Simulation summary

PBEsol+D3(BJ) run on LiInTe2 [P3m1, no. 156] finished: hole mass (harmonic mean over directions) = 0.384 m_e
DFT (PBEsol) run on K2Na2SeTe [P4mm, no. 99] (remark: doubtful) finished: hole mass (harmonic mean over directions) = 0.723 m_e
r2SCAN+rVV10 run on HgSiPH [P3m1] finished: hole mass (harmonic mean over directions) = 0.515 m_e
r2SCAN+D3(BJ) run on CaZn2Al2Se6 [P1, no. 1] finished: hole mass (harmonic mean over directions) = 1.141 m_e
DFT (r2SCAN) run on Ga2SeTeS [Cc, no. 9] finished: hole mass (harmonic mean over directions) = 0.913 m_e, highest zone-centre vibration of the computed cell = 310.0 cm⁻¹, energy of mixing from Ga2SeTe2 and Ga2SeS2 in the Imm2 structure = 20.28 meV/atom
DFT (LDA) run on Al4AsSb3 [R3m, no. 160] finished: hole mass (harmonic mean over directions) = 0.171 m_e
SOGGA run on Li2TlGaS4 [I-4] finished: hole mass (harmonic mean over directions) = 0.778 m_e
DFT (PBEsol) run on Be3HgS4 [P-43m, no. 215] finished: hole mass (harmonic mean over directions) = 0.542 m_e, shear modulus (Hill average) = 39.90 GPa, Young's modulus (Hill average) = 103.7 GPa, highest zone-centre vibration of the computed cell = 554.8 cm⁻¹, energy of mixing from BeS and HgS in the F-43m structure = 99.38 meV/atom, Poisson's ratio (Hill average) = 0.299